Calculated properties

rev-vdW-DF2 gives the band of the antisymmetric Si-C stretch of CH3 bonded to Si (mixed with the rock of CH3 bonded to Si; skeletal bend at Si bonded to two C, N and O; one mode per cell) at the reacting site before the step O-H* + O-SiMe2(NMe2)* → (O)2SiMe2* + HNMe2 (earlier: SiMe2(NMe2)2 binds at O-H and loses NMe2 as HNMe2) on amorphous SiO2 with 4.1 OH per nm² (1.5 nm² cell) (remark: one small patch, and a learned potential made the glass) a mean bond length ⟨r⟩ of the stretching bonds of 1.863 angstrom.